{"formula": "CoGa2Al6", "sg": "P-62m", "xc": "LDA", "density of states N(E) averaged over approximately EF ± 0.2 eV [states/eV per atom]": 0.266}